Calculated properties

r2SCAN gives Na₃LiS₄ in C222 (remark: doubtful) a hole mass (harmonic mean over directions) of 1.150 m_e.

PBEsol gives Ge₄Sn₂STe₅ in Cm (remark: doubtful: the gap is so narrow that the bands may be inverted) a hole mass (harmonic mean over directions) of 0.378 m_e.